gaseous CuF(NH2), name: amidofluorocopper by ωB97M-V//ωB97X-D3(BJ) (remark: not checked against measurements) -> vertical ionization energy 10.07 eV
gaseous C2H5F, name: fluoroethane by B2GP-PLYP-D3(BJ)//ωB97X-D3(BJ) -> vertical ionization energy 12.47 eV, adiabatic ionization energy 11.36 eV
gaseous NbCl5, name: niobium pentachloride by B2GP-PLYP-D3(BJ)//ωB97X-D3(BJ) (remark: not checked against measurements) -> vertical ionization energy 11.20 eV, adiabatic ionization energy 10.15 eV, vertical electron affinity 2.74 eV, adiabatic electron affinity 3.07 eV, anion vertical detachment energy 3.23 eV
gaseous MoO(NH2)2, name: diamidooxomolybdenum by r2SCAN-D4//ωB97X-D3(BJ) (remark: not checked against measurements; a ground state's spin is unsure) -> vertical ionization energy 6.71 eV, adiabatic ionization energy 6.71 eV, vertical electron affinity 0.03 eV, adiabatic electron affinity 0.87 eV
gaseous NBr2, name: nitrogen dibromide by PBE0-D3(BJ)//ωB97X-D3(BJ) (remark: not checked against measurements) -> vertical ionization energy 9.79 eV, adiabatic ionization energy 9.62 eV, vertical electron affinity 1.72 eV, adiabatic electron affinity (the anion is in loosely held pieces) 2.27 eV, anion vertical detachment energy (the anion is in loosely held pieces) 3.89 eV
gaseous MgMe(NH2), name: amido(methyl)magnesium by PBE0-D3(BJ)//ωB97X-D3(BJ) (remark: not checked against measurements) -> vertical ionization energy 8.50 eV, adiabatic ionization energy 8.28 eV
gaseous GeMe3, name: trimethylgermanium by r2SCAN-D4//ωB97X-D3(BJ) (remark: not checked against measurements) -> vertical ionization energy 7.34 eV, adiabatic ionization energy 6.36 eV, vertical electron affinity 0.42 eV, adiabatic electron affinity 1.13 eV, anion vertical detachment energy 1.63 eV
gaseous InH(NEtMe), name: (ethylmethylamido)hydridoindium by r2SCAN-D4//ωB97X-D3(BJ) (remark: not checked against measurements) -> vertical ionization energy 7.46 eV, adiabatic ionization energy 6.30 eV, vertical electron affinity 0.99 eV, adiabatic electron affinity 1.57 eV, anion vertical detachment energy 1.84 eV